Crystal; Space group; System; Method; Remark; Result
yuanjiangite (SnAu); -; -; LAK; -; density of states within about 0.4 eV of the Fermi level 0.311 states/eV per atom
AlGaLa; P6₃/mmc, #194; silicon-for-aluminum substitution, 1 of 8 replaced; rev-vdW-DF2; -; density of states within about 0.4 eV of the Fermi level 0.558 states/eV per atom
Ga₂Au₆Ca; P3̄1m, #162; neutral gallium self-interstitial, cell size N_atoms = 27; HSE06; -; density of states within about 0.4 eV of the Fermi level 0.248 states/eV per atom
ZnNi₂V; P4/mmm, #123; neutral oxygen at an interstitial site, cell size N_atoms = 32; LDA; -; density of states within about 0.4 eV of the Fermi level 0.759 states/eV per atom
Pd₈V₂As; P1̄, #2; gold-for-palladium substitution (next to 1 As), 1 of 24 replaced; PBEsol; -; density of states within about 0.4 eV of the Fermi level 0.782 states/eV per atom
Pt3Ag2; P1; neutral Ag vacancy (site 2 of 4), 30-atom cell; MS-B86bl; -; density of states within about 0.4 eV of the Fermi level 0.886 states/eV per atom
BaMg2Ag4; I4/mmm; Ca substituting for Mg, 1 in 8; r2SCAN; -; density of states within about 0.4 eV of the Fermi level 0.377 states/eV per atom
Mg₉Ca₂Ba; R3̄m, #166; titanium-for-calcium substitution, 16.7% Ti-doped; r2SCAN; doubtful: the run may have ended in a false, metastable or unconverged electronic or spin state; "density of states within about 0.4 eV of the Fermi level 0.662 states/eV per atom; net spin moment of the cell 0.005 μB; largest spin moment on one atom 0.003 μB"
NiCo₆Ti₅; C2/m, #12; neutral antisite cobalt on the titanium sublattice (site 1 of 3), cell size N_atoms = 24; r2SCAN; -; "density of states within about 0.4 eV of the Fermi level 0.653 states/eV per atom; spin polarisation near the Fermi level -1.53 %; net spin moment of the cell 10.6 μB; largest spin moment on one atom 2.070 μB"
HgSn₂S₃; I4/mmm, #139; neutral vacancy on the mercury sublattice, cell size N_atoms = 30; PBEsol; -; density of states within about 0.4 eV of the Fermi level 0.261 states/eV per atom
distrontium cuprate; Immm, #71; -; WC; -; density of states within about 0.4 eV of the Fermi level 0.126 states/eV per atom
ordered Ir₃Sn₀.₂₅Ge₀.₇₅; P4̄2m, #111; -; r2SCAN; -; "density of states within about 0.4 eV of the Fermi level 0.605 states/eV per atom; energy of mixing from Ir3Ge and Ir3Sn in the I4/mcm structure 21.31 meV/atom"